Simulation summary

Within r2SCAN + spin-orbit coupling, PbZrO3 (Pnma) is found to have a valence spin splitting of 0.00 meV, a valence spin splitting coefficient α of 0.00 eV Å, a conduction spin splitting of 0.00 meV and a conduction spin splitting coefficient α of 0.00 eV Å.
C17H8F3N5 (P-1) was studied in r2SCAN + spin-orbit coupling, where its valence spin splitting equals 0.00 meV, its valence spin splitting coefficient α equals 0.00 eV Å, its conduction spin splitting equals 0.00 meV and its conduction spin splitting coefficient α equals 0.00 eV Å.
Sb2S3 (C2/m) was studied in r2SCAN + spin-orbit coupling, where its valence spin splitting equals 0.00 meV, its valence spin splitting coefficient α equals 0.00 eV Å, its conduction spin splitting equals 0.00 meV and its conduction spin splitting coefficient α equals 0.00 eV Å.
Within r2SCAN + spin-orbit coupling, rhombohedral Cd2BiSbO6 (R3) is found to have a valence spin splitting of 0.00 meV, a conduction spin splitting of 5 meV and a conduction spin splitting coefficient α of 0.19 eV Å.